With optB88-vdW//rev-vdW-DF2, we obtain for SiH3N(CH3)2* → N(CH3)2* + SiH3* on tetragonal MoSi2(112) (Si-terminated) with 6.5 Br/nm² preadsorbed (in-plane cell area 1.24 nm²) (remark: the same calculation in rev-vdW-DF2 missed its lab check on clean surfaces' barriers; the layer has a lower arrangement that the search missed; the barrier may be too high, as the path starts above the reactants' lowest state; the surface itself rearranges) an energy of the transition state relative to the gas-phase reactant of 1.28 eV and an energy of the transition state less that on the clean surface, both relative to the gas of 2.11 eV.
With r²SCAN+rVV10//rev-vdW-DF2, we obtain for the N(CH3)2 dissociation step Mo((CH3)3CN)2(N(CH3)2)2* → Mo((CH3)3CN)2(N(CH3)2)* + N(CH3)2* on Mo(321), NH precoverage 9.0 nm⁻² (in-plane cell area 1.67 nm²) (remark: the same calculation in rev-vdW-DF2 missed its lab check on clean surfaces' barriers; the layer rearranges into a higher form than its reference, and a lower one may exist; the search may have missed a lower arrangement of the layer; any barrier to entering the layer is left out) an energy of the transition state relative to the gas-phase reactant of -2.12 eV.
With optB88-vdW//rev-vdW-DF2, we obtain for the reaction Rh(cod)(Cp)* → Rh(cyclo[CCH2CH2CHCHCH2CH2CH])(Cp)* + H* on Rh(211) precovered with 1.1 (Cp) per nm² (1.78 nm² cell, cod: 1,5-cyclooctadiene) (remark: the same calculation in rev-vdW-DF2 missed its lab check on clean surfaces' barriers) an energy of the transition state relative to the gas-phase reactant of -1.68 eV and an energy of the transition state less that on the clean surface, both relative to the gas of 0.97 eV.
With optB88-vdW//rev-vdW-DF2, we obtain for CH3OH* → CH3O* + H* on Ir(111) precovered with 2.9 CH2CHCH2/nm² (in-plane cell area 1.03 nm²) (remark: the same calculation in rev-vdW-DF2 missed its lab check on clean surfaces' barriers; any barrier to entering the layer is left out) an energy of the transition state relative to the gas-phase reactant of 0.03 eV.
With rev-vdW-DF2, we obtain for the reaction Ru(acac)3* → Ru(CH3C(O)CHC(CH2)O)(acac)2* + H* on Ru(0001) precovered with 5.7 NH per nm² (1.59 nm² cell, acac: acetylacetonate) (remark: this method missed its lab check on clean surfaces' barriers; any barrier to entering the layer is left out) an energy of the transition state relative to the gas-phase reactant of -1.96 eV.
Calculations on bond scission in SiHCl3* yielding SiHCl2* + Cl* on Si-terminated NbSi2(10-12) after adsorption of an additional 13.7 Si atoms nm⁻² (in-plane cell area 1.53 nm²) with RPBE//rev-vdW-DF2 (remark: the layer has a lower arrangement that the search missed) yield an energy of the transition state relative to the gas-phase reactant of 1.39 eV.
Calculations on the SiH4* → SiH3* + H* step on a CoSi(100) slab with Co/Si termination and 2.6 acac per nm² already adsorbed (1.56 nm² cell, acac: acetylacetonate) with r²SCAN+rVV10//rev-vdW-DF2 (remark: the same calculation in rev-vdW-DF2 missed its lab check on clean surfaces' barriers; the barrier may be too high, as the path starts above the reactants' lowest state; any barrier to entering the layer is left out; the slab's lower magnetic state isn't used) yield an energy of the transition state relative to the gas-phase reactant of -0.46 eV.
With optB88-vdW//rev-vdW-DF2, we obtain for the reaction Ti(CH3)2Cp2* → Ti(CH3)Cp2* + CH3* on Si-terminated C54-TiSi2(111) precovered with 13.2 H per nm² (in-plane cell area 1.82 nm²) (remark: the same calculation in rev-vdW-DF2 missed its lab check on clean surfaces' barriers; the layer has a lower arrangement that the search missed; the surface itself rearranges; counts from the reactant's rearranged layer; the top may be too high, as its layer is in a higher form than the reactant's; the search may have missed a lower arrangement of the layer; may include a further rebuilding of the surface; any barrier to entering the layer is left out; only an estimate, as no saddle converged) an energy of the transition state relative to the gas-phase reactant of 0.13 eV.
Calculations on the reaction Al(CH3CH(CH2)CH3)3* → Al(CH3CH(CH2)CH3)2* + CH3CH(CH2)CH3* on Al/Ni-terminated NiAl(110) precovered with 1.2 iPr-amd per nm² (1.64 nm² cell, iPr-amd: N,N'-diisopropylacetamidinate) with r²SCAN+rVV10//rev-vdW-DF2 (remark: the same calculation in rev-vdW-DF2 missed its lab check on clean surfaces' barriers; getting through the layer probably has a higher barrier) yield an energy of the transition state relative to the gas-phase reactant of -0.40 eV.